Calculated properties

Q: What does HSE06 give for Mg on B's site next to a vacancy of N in h-BN (P63/mmc) (at the measured lattice, charge +1, spin 1/2, about Cs symmetry, nucleus: N with 3 B at 1.44 Å, 2.44 Å from the atom with the most spin, mean of 2 alike)?
A: The isotropic part of the nitrogen-14 hyperfine tensor is 4.91 MHz, the ¹⁴N anisotropic hyperfine constant b (A∥ = a + 2b) is 1.62 MHz, the quadrupolar coupling constant CQ for nitrogen-14 is 0.21 MHz, the EFG asymmetry parameter η is 0.62, the Voronoi atomic spin population ρ is 0.026 electrons and the l = 0 projected spin population in the atom's PAW sphere is 0.002 electrons.

Task: estimate the HSE06 result for a Sr-for-Al substitution in wurtzite aluminium nitride (charge +2, spin 3/2, about Cs symmetry, nucleus: N with 4 Al at 1.85 to 1.91 Å, 2.78 Å from the atom with the most spin, mean of 2 alike) (remark: the ground state is unsure).
Answer: isotropic part of the nitrogen-14 hyperfine tensor 1.37 MHz, ¹⁴N anisotropic hyperfine constant b (A∥ = a + 2b) 1.13 MHz, Voronoi atomic spin population ρ 0.059 electrons, l = 0 projected spin population in the atom's PAW sphere 0.002 electrons and p-orbital spin population in the atom's PAW sphere 0.044 electrons

Q: What does HSE06 give for a Re-for-Si substitution in β-trisilicon tetranitride (charge +1, spin 1, about Cs symmetry, nucleus: N with 2 Si at 1.73 to 1.74 Å and 1 Re at 1.90 Å, 1.9 Å from the atom with the most spin, mean of 2 alike)?
A: The isotropic part of the nitrogen-14 hyperfine tensor is -0.63 MHz, the ¹⁴N anisotropic hyperfine constant b (A∥ = a + 2b) is 2.98 MHz, the quadrupolar coupling constant CQ for nitrogen-14 is -1.72 MHz, the EFG asymmetry parameter η is 0.26, the Voronoi atomic spin population ρ is 0.144 electrons and the l = 0 projected spin population in the atom's PAW sphere is 0.001 electrons.

Q: What does DD-PBE0 on HSE06 geometries give for a Pd-for-Ga substitution in wurtzite gallium mononitride (P6_3mc, No. 186) (charge +1, spin 1, about C3v symmetry, nucleus: N with 4 Ga at 1.93 to 1.95 Å, 4.92 Å from the atom with the most spin, mean of 6 alike)?
A: The isotropic part of the nitrogen-14 hyperfine tensor is 1.54 MHz, the ¹⁴N anisotropic hyperfine constant b (A∥ = a + 2b) is 0.62 MHz, the quadrupolar coupling constant CQ for nitrogen-14 is 0.11 MHz and the Voronoi atomic spin population ρ is 0.022 electrons.